First-principles data

compound, system, functional, remark, ΔBE(Hf 4f7/2) vs. the substrate peak [eV]
a-HfO2 with F coverage of 6.7 nm⁻², surface Hf atom (bonded to 3 O and 4 F; 2.7 Å below the surface's top heavy atom), PBEsol ΔSCF on r²SCAN+rVV10 geometries, "its lab check passed, but had no case like this; one small patch, and a learned potential made the glass; the surface is metastable, as it has a lower form; less sure for a transition metal in a compound", 0.93